DFT results

compound & space group & case & functional & remark & result \\
\hline
reactant complex of the gas-phase ligand exchange SnCl2 + SiH3N(CH3)2 → Sn(N(CH3)2)Cl + SiH3Cl & - & multiplicity = 1 & PBE0-D3(BJ)//ωB97X-D3(BJ) & not checked against measurements & H_rel (298 K, separated reactants as zero) -83.6 kJ mol⁻¹ \\
alpha-quartz silica & - & silicon-site aluminum next to oxygen-site sulfur (AlSi–SO), charge 0, spin 1/2, about C1 symmetry, nucleus: Si with 3 O at 1.59 to 1.60 Å and 1 S at 2.12 Å, 2.12 Å from the atom with the most spin & PBEsol on HSE06 geometries & - & local spin population from Voronoi analysis 0.007 electrons \\
alpha-gallium nitride & - & gallium-site beryllium next to gallium-site zinc (BeGa–ZnGa), spin magnetic moments of 1 and 0 μB in charge states +1 and 0, respectively & HSE06 & one charge is never the lowest (negative U) & configuration-coordinate difference ΔQ between the q = +1 and q = 0 equilibrium geometries 1.98 amu^½ Å; maximum atomic displacement between charge states +1 and 0 0.17 Å \\
interstitial carbon just below the Si/Ti-terminated (210) surface of TiSi & - & axes b < c < a, 1.0 C atoms/nm², most stable site 2.15 to 4.3 Å deep & BEEF-vdW on rescaled rev-vdW-DF2 geometries & the same calculation in rev-vdW-DF2 missed its lab check on pure metals & absorption energy E_abs (C from gaseous CH₄ minus 2 H₂, negative values exothermic) 2.47 eV; relative energy vs. surface C 0.13 eV \\
ordered Hf₀.₅Zr₀.₅O₂ & Pc, #7 & hafnium-site lanthanum next to an oxygen vacancy (LaHf–VO), polar orthorhombic phase, Hf and Zr in alternate (001) planes, charge -2, spin 1/2, on the O site with 2 Hf and 1 Zr at a mean 2.11 Å, about C1 symmetry, nucleus: La with 7 O at 2.33 to 2.89 Å, part of the defect, 3.53 Å from the atom with the most spin & r2SCAN on HSE06 geometries & - & local spin population from Voronoi analysis 0.114 electrons \\
dimolybdenum carbide (Mo₂C) & Pbcn, #60 & lithium interstitial (Liᵢ) & r2SCAN & not checked against measurements & solution energy of Li relative to bulk Li 2.95 eV \\
non-crystalline In–Ga–Zn oxide with [In]:[Ga]:[Zn] = 2:3:1 & - & Ga atom (neighbours O at 1.76, 1.76 and 1.79 Å; nearest metal Zn at 2.90 Å; 2.37 Å from the defect) at an O vacancy (charge +2; the missing O was bonded to 2 In and 2 Ga; nearest metals Ga at 2.4 Å, In at 2.5 Å, Ga at 2.6 Å, In at 2.9 Å and In at 3.6 Å) & r2SCAN & not checked against measurements; a learned potential made the glass; without the cell's charged background, about 0.2 eV higher per unit of positive charge; with the core hole its sign may differ & initial-state chemical shift of the Ga 1s binding energy from its mean in the defect-free film 0.76 eV; defect-induced initial-state shift in the Ga 1s binding energy of the same atom 1.19 eV \\
zinc-blende indium phosphide & - & phosphorus-site oxygen next to phosphorus-site sulfur (OP–SP), charge +1, spin 1/2, about Cs symmetry, nucleus: S with 4 In at 2.63 to 2.72 Å, part of the defect, 2.72 Å from the atom with the most spin & r2SCAN on HSE06 geometries & this charge is never the stable one; the isotropic part lacks core polarization & isotropic ³³S hyperfine constant 17.8 MHz; dipolar part T of the ³³S hyperfine tensor (A∥ = A_iso + 2T) 1.99 MHz \\